Calculated properties

formula  space group  case  theory  remark  electron affinity [eV]
cubic thallium(I) astatide (TlAt)  Fm-3m  (001) surface plane, thickness t = 14.0 Å  r2SCAN+rVV10+SOC  -  3.3
LaCu2F6  C2/m  (110) surface, 7.4 Å film  r2SCAN  -  4.8
monoclinic Pb3S2Se  C2/c  (010) surface plane, thickness t = 12.7 Å  sX-LDA  -  3.7
monoclinic Mg2ZnTe3  Cc  (010) surface plane, thickness t = 20.1 Å  MVS  -  3.1
AsP  -  substitutional Ge impurity at the As site in a sheet, doped with 6.25% germanium  LDA  -  5.0
trigonal NaTl2CrCl6  P-3m1  (10-10) surface plane, thickness t = 11.9 Å  r2SCAN+rVV10  -  4.0
AsP3  -  nanosheet  LDA  doubtful  4.2
tetragonal KCdAs  P4/nmm  (100) surface plane, thickness t = 11.3 Å  TASK  -  1.6
trigonal Hg3S2Se  P3m1  (11-20) surface plane, thickness t = 4.2 Å  r2SCAN+D4  -  4.2
tetragonal MgAg2GeS4  I-4  (100) surface plane, thickness t = 11.3 Å  HISS  -  4.3
monoclinic Rb2IrO2F4  C2/m  (110) surface plane, thickness t = 10.3 Å  r2SCAN  -  4.1
AuCoS2  P2/c  (010) surface, 16.6 Å film  HSE06  -  4.6
monoclinic ordered WSe0.5Te1.5  P2_1/m  nanosheet, thickness of 2 layers  TASK  -  3.2
orthorhombic ordered In0.6Al0.4P0.8As0.2  Imm2  (010) surface plane, thickness t = 6.1 Å  HSE06  -  4.7
monoclinic ordered W0.5Mo0.5S0.5Se1.5  P2_1/m  nanosheet, thickness of 2 layers  r2SCAN+D3(BJ)  -  3.7
Li2O  P42/mnm  (001) surface, 13.8 Å film  HISS  -  1.2
tetragonal Ba2InO3F  P4/nmm  (100) surface plane, thickness t = 4.2 Å  sX-LDA  -  2.5
Nb3TeI7  P3m1  sheet, 3 layers  rev-vdW-DF2  doubtful  4.2
MgBeCd2Te4  Cm  (010) surface, 6.6 Å film  PBEsol  -  3.7
monoclinic CsAu2F7  C2/c  (001) surface plane, thickness t = 9.4 Å  r2SCAN  -  5.7
orthorhombic SnGe5  Cmc2_1  (100) surface plane, hydrogen-terminated film, 12.3 Å thick  HISS  -  3.2
Be2CdSe3  Fdd2  (010) surface, 11.6 Å film  PBEsol+D3  -  3.4
orthorhombic Sr2MgSb2  Cmc2_1  (100) surface plane, thickness t = 4.7 Å  r2SCAN  -  3.0
monoclinic InHBr  C2/m  (001) surface plane, thickness t = 13.4 Å  MVS  -  2.8
monoclinic BeZnS2  Cm  (010) surface plane, thickness t = 9.0 Å  HSE06  -  3.1
monoclinic CuTeSeCl  P2_1/c  nanosheet, thickness of 3 layers  r2SCAN+D4  -  4.4
Rb2Se5  C2/m  (010) surface, 12.7 Å film  MGGAC  -  3.1
Cd2HgS2Se  Imm2  (010) surface, 6.3 Å film  PBEsol  -  4.3
trigonal BeZn2Te3  P3m1  (11-20) surface plane, thickness t = 4.2 Å  TASK  -  2.2
rhombohedral ordered Mg0.25Cd0.75S0.5Se0.5  R3m  (11-20) surface plane, thickness t = 4.2 Å  r2SCAN  -  3.6
rhombohedral SrMgBiI  R-3m  nanosheet, thickness of 2 layers  LDA  -  3.9
monoclinic OsSbTe  P2_1/c  (100) surface plane, thickness t = 12.1 Å  HSE03  -  4.5